Au1 N1 Sr2 [Cmcm]
functional: DFT (r2SCAN)
Au 5d orbital occupancy per atom: 9.9
mean energy of the filled gold 5d states measured from the Fermi level: -3.98 eV
N 2p orbital occupancy per atom: 4.8
mean energy of the filled nitrogen 2p states measured from the Fermi level: -0.83 eV

Sr<sub>3</sub>Ca<sub>2</sub>YTe<sub>6</sub> [C2/m]
functional: r2SCAN+rVV10
Y 4d orbital occupancy per atom: 2.1
Te 5s orbital occupancy per atom: 1.8
mean energy of the filled tellurium 5s states measured from the Fermi level: -12.25 eV
Te 5p orbital occupancy per atom: 5.2
mean energy of the filled tellurium 5p states measured from the Fermi level: -3.83 eV

AgCrSnSe<sub>4</sub> [Imma]
functional: DFT (r2SCAN)
Ag 4d orbital occupancy per atom: 9.8
DOS-weighted average of E − E<sub>VBM</sub> over occupied Ag 4d states: -3.42 eV
Cr 3d orbital occupancy per atom: 4.7
DOS-weighted average of E − E<sub>VBM</sub> over occupied Cr 3d states: -2.16 eV
Sn 5s orbital occupancy per atom: 1.3
DOS-weighted average of E − E<sub>VBM</sub> over occupied Sn 5s states: -7.71 eV

Ba2Ir2In3 [C2/m]
functional: DFT (r2SCAN)
In 5p orbital occupancy per atom: 2.3
mean energy of the filled indium 5p states measured from the Fermi level: -2.84 eV

ZrTi<sub>2</sub>Ni<sub>3</sub>PdAs<sub>4</sub> [Pm]
functional: DFT (r2SCAN)
Zr 4d orbital occupancy per atom: 3.2
mean energy of the filled zirconium 4d states measured from the Fermi level: -3.10 eV
Ti 3d orbital occupancy per atom: 2.9
mean energy of the filled titanium 3d states measured from the Fermi level: -2.29 eV
Ni 3d orbital occupancy per atom: 8.9
mean energy of the filled nickel 3d states measured from the Fermi level: -2.27 eV

Pt<sub>3</sub>Cd [Cmmm]
functional: DFT (r2SCAN)
Pt 5d orbital occupancy per atom: 9.1
mean energy of the filled platinum 5d states measured from the Fermi level: -3.11 eV
Cd 4d orbital occupancy per atom: 10
mean energy of the filled cadmium 4d states measured from the Fermi level: -9.10 eV

AgZrF<sub>6</sub> [P-1]
functional: DFT (r2SCAN)
Ag 4d orbital occupancy per atom: 9.2
DOS-weighted average of E − E<sub>VBM</sub> over occupied Ag 4d states: -2.17 eV
Zr 4d orbital occupancy per atom: 1.5
DOS-weighted average of E − E<sub>VBM</sub> over occupied Zr 4d states: -3.82 eV
F 2p orbital occupancy per atom: 5.6
DOS-weighted average of E − E<sub>VBM</sub> over occupied F 2p states: -2.94 eV

Cs<sub>3</sub>Sr(BO<sub>3</sub>)<sub>2</sub> [P-3m1]
functional: DFT (r2SCAN)
Cs 5p orbital occupancy per atom: 5.9
mean energy of the filled cesium 5p states measured from the Fermi level: -7.58 eV
B 2p orbital occupancy per atom: 1.1
mean energy of the filled boron 2p states measured from the Fermi level: -3.90 eV
O 2p orbital occupancy per atom: 5.1
mean energy of the filled oxygen 2p states measured from the Fermi level: -2.42 eV

La<sub>6</sub>P<sub>3</sub>Se<sub>2</sub>S [C2/m]
functional: r2SCAN+rVV10
La 5d orbital occupancy per atom: 2.0
La 4f orbital occupancy per atom: 0.2
mean energy of the filled lanthanum 4f states measured from the Fermi level: -2.44 eV
P 3p orbital occupancy per atom: 3.8
mean energy of the filled phosphorus 3p states measured from the Fermi level: -2.60 eV
Se 4p orbital occupancy per atom: 4.5

InPuSn<sub>2</sub>Cl<sub>8</sub> [P-1]
functional: r2SCAN+U
In 5s orbital occupancy per atom: 1.9
DOS-weighted average of E − E<sub>VBM</sub> over occupied In 5s states: -2.02 eV
In 5p orbital occupancy per atom: 0.7
Pu 6d orbital occupancy per atom: 1.7
Pu 5f orbital occupancy per atom: 5.2
DOS-weighted average of E − E<sub>VBM</sub> over occupied Pu 5f states: -0.80 eV

Gd<sub>4</sub>Au<sub>2</sub>O<sub>9</sub> [Pbcn]
functional: DFT (r2SCAN)
O 2p orbital occupancy per atom: 4.9
DOS-weighted average of E − E<sub>VBM</sub> over occupied O 2p states: -2.12 eV

MgZrRuSn [F-43m]
functional: DFT (r2SCAN)
Zr 4d orbital occupancy per atom: 3.4
DOS-weighted average of E − E<sub>VBM</sub> over occupied Zr 4d states: -1.89 eV
Ru 4d orbital occupancy per atom: 7.6
DOS-weighted average of E − E<sub>VBM</sub> over occupied Ru 4d states: -1.90 eV
Sn 5s orbital occupancy per atom: 1.3
DOS-weighted average of E − E<sub>VBM</sub> over occupied Sn 5s states: -8.40 eV